crystal & space group & system & method & result & experimental value \\
\hline
hexagonal LaPt4B (lanthanum platinum boride) & P6/mmm & - & r2SCAN+rVV10 & magnetization M 0.00 μ_B/atom & - \\
kesterite Ag2ZnSnS4 & - & - & HSE06 & calculated Eg (direct) 1.64 eV & - \\
NdMgSnSb & P4/nmm & - & r2SCAN+rVV10 & ΔHf -0.76 eV atom⁻¹ & - \\
antifluorite Cu2Se & - & - & r2SCAN & ρ 7.11 g/cc; cohesive energy (E_coh) 3.47 eV atom⁻¹; DOS at the Fermi level 0.011 per eV per atom & density = 6.84 g/cm³ (cubic C1); Cu2Se (phase not stated): cohesive energy = 3.34 eV per atom (heats of formation) \\
hexagonal Au5Ga intermetallic & P63/mcm & (10-12) facet & r2SCAN & E_surf 0.77 J/m2 & - \\
trigonal CaNiTeO6 & P312 & - & r2SCAN+U & magnetization M 0.00 μ_B/atom & - \\
+1% strained surface with F–Si(O)–Si–CH3 dimers & - & - & VASP (PBE, initial state) & right-atom Si 2p core level shift -0.15 eV & - \\
tetragonal BaCa(NO3)4 & I-4 & - & DD-r2SCANH with spin-orbit coupling & difference between the lowest direct and fundamental band gaps (E_dir − Eg) in DD-r2SCANH 0.05 eV & - \\